Computed values

With r2SCAN meta-GGA, we obtain for the (110) surface of RuCuAl3 (I4mm) (4.4 Å film) an E_vac − E_F of 4.6 eV.
With DFT (PBEsol), we obtain for the (10-10) NiAuIn2 surface (P-3m1, trigonal) (3.6 Å film) a surface formation energy of 0.9 J/m².
With HSE06 hybrid DFT, we obtain for a neutral Si vacancy in CaPt2ZnSi (P4/nmm, tetragonal) (30-atom cell, from the pure elements) (remark: doubtful: it includes the strain energy of another functional's geometry) a formation energy E_f of 1.9 eV.
With r2SCAN meta-GGA, we obtain for Al substituting for Pt (4-fold site) in Ba2Pt3CuGe4 (C222) (1 in 9) a substitutional energy of 0.6 eV.
Calculations on a thin film exposing the (101) face of Fe2Co2Pd (about 11 Å thick (on the ordered crystal's own axes)) with N12 yield an E_vac − E_F of 4.0 eV.
Calculations on Bi substituting for S in Na2HSI (P-1) (1 in 6) with HSE06 hybrid DFT yield a unit-cell parameter a of 7.240 Å, a lattice parameter b of 4.586 Å, a unit-cell parameter c of 8.072 Å, a mean nearest-neighbor distance d_NN of the dopant site of 1.818 Å and a relative change in volume per atom of 4.845 %.
With HSE06 hybrid DFT, we obtain for Hf4AlC2Te (P-6m2, hexagonal) a density of states within about 0.4 eV of the Fermi energy of 0.204 states/eV per atom.
With r2SCAN meta-GGA, we obtain for substitutional Ni on the Pd site (next to 4 In, 6 Pd and 4 Zn) in Pd3ZnIn2 (P4/mmm, tetragonal) (1 in 12) a density of states within about 0.4 eV of the Fermi energy of 0.366 states/eV per atom.